DFT results

Formula, Symmetry, Theory, ΔE_coh (DMC − DFT) [eV atom⁻¹]
Sr₃SiO₅, "P4/ncc, no. 130", "diffusion Monte Carlo on cohesion (with LDA's fixed nodes, against r2SCAN)", -0.09
BaMgAsF, P4/nmm, "diffusion Monte Carlo on cohesion (with LDA's fixed nodes, against r2SCAN+rVV10)", -0.21
AlSi₅B₂₃, "Cm, no. 8", "diffusion Monte Carlo on cohesion (with LDA's fixed nodes, against r2SCAN+rVV10)", -0.27
PO2F, P212121, "diffusion Monte Carlo on cohesion (with LDA's fixed nodes, against r2SCAN+rVV10)", -0.07
Cs₄(CN)Br₃, "R3m, no. 160", "diffusion Monte Carlo on cohesion (with LDA's fixed nodes, against r2SCAN)", 0.10
B₁₃As₃, "P1, no. 1", "diffusion Monte Carlo on cohesion (with LDA's fixed nodes, against r2SCAN+rVV10)", -0.21
Sb₂O₃F₄, "C2/c, no. 15", "diffusion Monte Carlo on cohesion (with LDA's fixed nodes, against r2SCAN)", 0.08
Li3N, P6/mmm, "diffusion Monte Carlo on cohesion (with LDA's fixed nodes, against r2SCAN)", 0.04
KScTe₂, "R3̄m, no. 166", "diffusion Monte Carlo on cohesion (with LDA's fixed nodes, against r2SCAN+rVV10)", -0.01
MgBe₄CN₂, "R3̄m, no. 166", "diffusion Monte Carlo on cohesion (with LDA's fixed nodes, against r2SCAN)", -0.26
MgB₂C₂, "Cmce, no. 64", "diffusion Monte Carlo on cohesion (with LDA's fixed nodes, against r2SCAN+rVV10)", -0.23
CaBe₂As₂, "P3̄m1, no. 164", "diffusion Monte Carlo on cohesion (with LDA's fixed nodes, against r2SCAN)", -0.25
Cs3SiH3I2, P3m1, "diffusion Monte Carlo on cohesion (with LDA's fixed nodes, against r2SCAN)", 0.10
Ba₂BeP₂, "Ibam, no. 72", "diffusion Monte Carlo on cohesion (with LDA's fixed nodes, against r2SCAN)", -0.20
LiBe₄N₃, "P2₁, no. 4", "diffusion Monte Carlo on cohesion (with LDA's fixed nodes, against r2SCAN)", -0.20
Mg₃B₂I₁₂, "P3̄, no. 147", "diffusion Monte Carlo on cohesion (with LDA's fixed nodes, against r2SCAN)", 0.08
Rb6BaI8, Fm-3m, "diffusion Monte Carlo on cohesion (with LDA's fixed nodes, against r2SCAN)", 0.09
ordered Sb₂Te₁.₅Se₁.₅, "Cm, no. 8", "diffusion Monte Carlo on cohesion (with LDA's fixed nodes, against r2SCAN+rVV10)", -0.08
PBr₅, "F4̄3m, no. 216", "diffusion Monte Carlo on cohesion (with LDA's fixed nodes, against r2SCAN)", -0.08
anti-K2NiF4-type Ba₄Sb₂O, -, "diffusion Monte Carlo on cohesion (with LDA's fixed nodes, against r2SCAN)", -0.17
BaAl(BO₃)F₂, "P6₃/m, no. 176", "diffusion Monte Carlo on cohesion (with LDA's fixed nodes, against r2SCAN)", -0.06
Si₃B₂N₆, "R3̄c, no. 167", "diffusion Monte Carlo on cohesion (with LDA's fixed nodes, against r2SCAN)", 0.00
H₂Si₂O₃, "P321, no. 150", "diffusion Monte Carlo on cohesion (with LDA's fixed nodes, against r2SCAN)", 0.07
Be₃Al₂C₃, "R3̄m, no. 166", "diffusion Monte Carlo on cohesion (with LDA's fixed nodes, against r2SCAN)", -0.17
Ba₂SiAs₄, "I4̄2d, no. 122", "diffusion Monte Carlo on cohesion (with LDA's fixed nodes, against r2SCAN+rVV10)", -0.26
ClF₃, "Pnma, no. 62", "diffusion Monte Carlo on cohesion (with LDA's fixed nodes, against r2SCAN)", -0.21
ordered Ba₀.₅Ca₀.₅B₂C₂, "P4/nbm, no. 125", "diffusion Monte Carlo on cohesion (with LDA's fixed nodes, against r2SCAN)", -0.06
CsAl₂I₇, "Pnma, no. 62", "diffusion Monte Carlo on cohesion (with LDA's fixed nodes, against r2SCAN)", 0.11
β-Si₃N₄, "P6₃/m, no. 176", "diffusion Monte Carlo on cohesion (with LDA's fixed nodes, against r2SCAN)", 0.07
rutile-type ZrO₂, "P4₂/mnm, no. 136", "diffusion Monte Carlo on cohesion (with LDA's fixed nodes, against r2SCAN)", 0.20
ordered Cs₂Te₀.₂₅Se₀.₇₅, "Pm, no. 6", "diffusion Monte Carlo on cohesion (with LDA's fixed nodes, against r2SCAN)", 0.16
LiScSi, "F4̄3m, no. 216", "diffusion Monte Carlo on cohesion (with LDA's fixed nodes, against r2SCAN)", -0.21